r2SCAN run on ScZnGaGe (Pmmm) finished: reflectivity (450 nm) = 65 %, reflectivity (550 nm) = 66 %, reflectivity (633 nm) = 67 %, reflectivity (650 nm) = 67 %
r2SCAN run on Nb3CSe3 (P21/m) finished: reflectivity (450 nm) = 37 %, reflectivity (550 nm) = 47 %, reflectivity (633 nm) = 51 %, reflectivity (650 nm) = 51 %
r2SCAN run on La2AgIn2 (C2/m) finished: reflectivity (450 nm) = 45 %, reflectivity (550 nm) = 53 %, reflectivity (633 nm) = 53 %, reflectivity (650 nm) = 53 %
r2SCAN run on YZnF6 (Fm-3m) finished: reflectivity (450 nm) = 7 %, reflectivity (550 nm) = 1 %, reflectivity (633 nm) = 1 %, reflectivity (650 nm) = 2 %
r2SCAN run on Hf3Ni2Ru (P4/mmm) finished: reflectivity (450 nm) = 40 %, reflectivity (550 nm) = 45 %, reflectivity (633 nm) = 48 %, reflectivity (650 nm) = 50 %
r2SCAN run on Pd2CuAu2 (C2/m) finished: reflectivity (450 nm) = 54 %, reflectivity (550 nm) = 58 %, reflectivity (633 nm) = 62 %, reflectivity (650 nm) = 63 %
r2SCAN run on VCrZn4 (F-43m) finished: reflectivity (450 nm) = 53 %, reflectivity (550 nm) = 55 %, reflectivity (633 nm) = 53 %, reflectivity (650 nm) = 54 %
r2SCAN run on La3Ga5TaO14 (P321) finished: reflectivity (450 nm) = 10 %, reflectivity (550 nm) = 8 %, reflectivity (633 nm) = 7 %, reflectivity (650 nm) = 8 %
r2SCAN run on BaPtCd2 (Cmcm) finished: reflectivity (450 nm) = 50 %, reflectivity (550 nm) = 53 %, reflectivity (633 nm) = 56 %, reflectivity (650 nm) = 55 %
r2SCAN+U run on SrCaFeO4 (I4mm) finished: reflectivity (450 nm) = 25 %, reflectivity (550 nm) = 17 %, reflectivity (633 nm) = 13 %, reflectivity (650 nm) = 12 %
r2SCAN run on Y12Cu5Al (Immm) finished: reflectivity (450 nm) = 52 %, reflectivity (550 nm) = 53 %, reflectivity (633 nm) = 60 %, reflectivity (650 nm) = 60 %
r2SCAN run on Sr3CuAg (C2/m) finished: reflectivity (450 nm) = 57 %, reflectivity (550 nm) = 64 %, reflectivity (633 nm) = 65 %, reflectivity (650 nm) = 65 %
r2SCAN run on TiTa2V2B6 (Cmmm) finished: reflectivity (450 nm) = 46 %, reflectivity (550 nm) = 49 %, reflectivity (633 nm) = 53 %, reflectivity (650 nm) = 54 %
r2SCAN run on CeIr2B2 (Fddd) finished: reflectivity (450 nm) = 44 %, reflectivity (550 nm) = 38 %, reflectivity (633 nm) = 38 %, reflectivity (650 nm) = 39 %
r2SCAN run on V2Rh5Ir (Amm2) finished: reflectivity (450 nm) = 73 %, reflectivity (550 nm) = 73 %, reflectivity (633 nm) = 71 %, reflectivity (650 nm) = 70 %
r2SCAN run on CaFeSi3 (I4mm) finished: reflectivity (450 nm) = 47 %, reflectivity (550 nm) = 51 %, reflectivity (633 nm) = 56 %, reflectivity (650 nm) = 56 %
r2SCAN run on Sr2Pd3AlGe4 (P-4m2) finished: reflectivity (450 nm) = 33 %, reflectivity (550 nm) = 52 %, reflectivity (633 nm) = 57 %, reflectivity (650 nm) = 59 %
r2SCAN run on Fe2RhCu (P4/mmm) finished: reflectivity (450 nm) = 56 %, reflectivity (550 nm) = 61 %, reflectivity (633 nm) = 66 %, reflectivity (650 nm) = 66 %
r2SCAN run on Zr3SbN (Cmcm) finished: reflectivity (450 nm) = 44 %, reflectivity (550 nm) = 52 %, reflectivity (633 nm) = 56 %, reflectivity (650 nm) = 57 %
r2SCAN run on PtAu4 (I4/m) finished: reflectivity (450 nm) = 53 %, reflectivity (550 nm) = 55 %, reflectivity (633 nm) = 56 %, reflectivity (650 nm) = 57 %
r2SCAN run on Hf4GaAsN2 (P-6m2) finished: reflectivity (450 nm) = 57 %, reflectivity (550 nm) = 51 %, reflectivity (633 nm) = 52 %, reflectivity (650 nm) = 52 %
r2SCAN run on Mg5Sn2Ge2 (Cmce) finished: reflectivity (450 nm) = 63 %, reflectivity (550 nm) = 64 %, reflectivity (633 nm) = 64 %, reflectivity (650 nm) = 64 %
r2SCAN run on ScZrGe2 (Amm2) finished: reflectivity (450 nm) = 43 %, reflectivity (550 nm) = 47 %, reflectivity (633 nm) = 48 %, reflectivity (650 nm) = 48 %
r2SCAN run on V2RhIr9 (P4/mmm) finished: reflectivity (450 nm) = 72 %, reflectivity (550 nm) = 69 %, reflectivity (633 nm) = 70 %, reflectivity (650 nm) = 71 %